Crystal	Space group	System	Theory	Remark	Result
ruthenium aluminide (RuAl)	Pm-3m	N atoms dispersed at random in the lattice interstices, 11.8 defects per 100 lattice sites	LDA on PBEsol geometries	-	density of states at the Fermi level 0.41 states/(eV atom)
nickel monoaluminide (NiAl)	Pm-3m	unsupported (111) film with a thickness of 1.07 nm, made, ordered array of 7.1 hydrogen adatoms per nm² on the upper face of 13 atomic layers ending in aluminum on both sides	r2SCAN	-	N(E_F) per atom of the conductor 0.628 states/(eV atom)
iridium (Ir)	Fm-3m	unsupported (111) film with a thickness of 1.33 nm, made, 6 ML thick	PBEsol + non-self-consistent spin-orbit coupling on rescaled r2SCAN geometries	-	density of states at the Fermi level 1.11 states/(eV atom)
tungsten disilicide (WSi2)	I4/mmm	unsupported (001) film with a thickness of 0.78 nm, made, 6-atomic-layer slab, Si-terminated on both sides, unrelaxed spacing of 1.29 Å to the subsurface W layer	PBEsol + non-self-consistent spin-orbit coupling on rescaled r2SCAN geometries	-	density of states at the Fermi level 0.714 states/(eV atom)
CoSi2	Fm-3m	free-standing 1.77 nm thick (100) film, 13 atomic layers, both faces Si-terminated	RPBE on rescaled r2SCAN geometries	-	density of states at the Fermi level 0.450 states/(eV atom)
scandium trialuminide (Al3Sc)	Pm-3m	unsupported (111) film with a thickness of 4.95 nm, made, 21 ML thick	RPBE on rescaled r2SCAN geometries	-	density of states at the Fermi level 0.342 states/(eV atom)
titanium monosilicide (TiSi)	Pnma	unsupported (100) film with a thickness of 0.65 nm, made, 8-atomic-layer slab, Ti-terminated on both sides, unrelaxed spacing of 0.86 Å to the subsurface Si layer	PBEsol on rescaled r2SCAN geometries	-	density of states at the Fermi level 0.317 states/(eV atom)
Ni2Al3	P-3m1	randomly placed Ni vacancies, 12.0 per 100 lattice sites, or 30% of the Ni sites	r2SCAN on PBEsol geometries	-	density of states at the Fermi level 0.31 states/(eV atom)
AlPt	P213	unsupported (100) film with a thickness of 1.46 nm, made, 12-atomic-layer slab, Al/Pt termination on both sides, each cut 0.92 Å above the adjacent Al/Pt layer	PBEsol on rescaled r2SCAN geometries	-	density of states at the Fermi level 0.189 states/(eV atom)
cobalt monosilicide (CoSi)	P213	randomly distributed Co_Si substitutional defects, starting from ferromagnetic order, with defects on 24% of silicon positions, or 12.0 out of 100 sites in the crystal	r2SCAN on PBEsol geometries	this functional tends to overestimate metals' moments	density of states at the Fermi level 0.55 states/(eV atom)
niobium metal (Nb)	Im-3m	freestanding [100]-oriented nanowire, 0.79 nm in diameter,, 9-atom repeat unit	RPBE on rescaled r2SCAN geometries	functionals differ widely on its moments	density of states at the Fermi level 1.94 states/(eV atom)
WC	P-6m2	randomly placed N atoms on C sites, 2.9 per 100 lattice sites, or 6% of the C sites	PBEsol	-	density of states at the Fermi level 0.11 states/(eV atom)
Al3V	I4/mmm	antisite disorder, D022 structure, long-range order parameter 0.75, where 1 is ordered and 0 random	PBEsol	run without spin, though such a defect may be magnetic	density of states at the Fermi level 0.48 states/(eV atom); total energy per atom referenced to the perfect lattice 0.111 eV per atom
platinum silicide (PtSi)	Pnma	freestanding [100]-oriented nanowire, 0.45 nm in diameter,, wire stoichiometry Pt3Si3, 6 atoms in the 1D unit cell	PBEsol on rescaled r2SCAN geometries	partly reconstructed from the ideal cut	smearing-broadened DOS(E_F) for an in-gap Fermi level 0.0018 states/(eV atom)
IrSi (amorphous)	-	melt-and-quench method	r2SCAN on PBEsol geometries	a learned potential made the glass	density of states at the Fermi level 0.25 states/(eV atom); energy above the Pnma crystal 0.273 eV/atom
gold (Au)	Fm-3m	freestanding [111]-oriented nanowire, 1.31 nm in diameter,, 55-atom repeat unit	r2SCAN	-	density of states at the Fermi level 0.489 states/(eV atom)
molybdenum phosphide (MoP)	P-6m2	unsupported (0001) film with a thickness of 0.8 nm, made, ordered array of 5.5 nitrogen adatoms per nm² on the upper face of 5 atomic layers ending in molybdenum on both sides	PBEsol + non-self-consistent spin-orbit coupling on rescaled r2SCAN geometries	-	N(E_F) per atom of the conductor 0.765 states/(eV atom)
titanium mononitride (TiN)	Fm-3m	unsupported (100) film with a thickness of 2.96 nm, made, 14 ML thick	RPBE on rescaled r2SCAN geometries	-	density of states at the Fermi level 0.436 states/(eV atom)
ZrSi	Cmcm	randomly placed Si atoms on Zr sites, 6.2 per 100 lattice sites, or 12% of the Zr sites	PBEsol	many defects may have changed form on relaxing; not fully relaxed	density of states at the Fermi level 0.38 states/(eV atom)
ruthenium monosilicide (RuSi)	Pm-3m	unsupported (111) film with a thickness of 1.09 nm, made, 13 atomic planes, top and bottom surfaces terminated by silicon	r2SCAN	-	density of states at the Fermi level 0.176 states/(eV atom)
ditantalum nitride (Ta2N)	P-3m1	randomly distributed C_N substitutional defects, 3.0 defects per 100 lattice sites, i.e. 9% of the N sublattice	PBEsol	-	density of states at the Fermi level 0.38 states/(eV atom)
AuAl2	Fm-3m	randomly placed Al atoms on Au sites, 5.8 per 100 lattice sites, or 17% of the Au sites	r2SCAN on PBEsol geometries	-	density of states at the Fermi level 0.24 states/(eV atom)
elemental silver (Ag)	Fm-3m	freestanding [110]-oriented nanowire, 1.03 nm in diameter,, 14-atom repeat unit	PBEsol on rescaled r2SCAN geometries	-	density of states at the Fermi level 0.256 states/(eV atom)
osmium (Os)	P63/mmc	freestanding [10-10]-oriented nanowire, 0.87 nm in diameter,, 20-atom repeat unit	PBEsol on rescaled r2SCAN geometries	functionals differ widely on its moments	density of states at the Fermi level 1.57 states/(eV atom)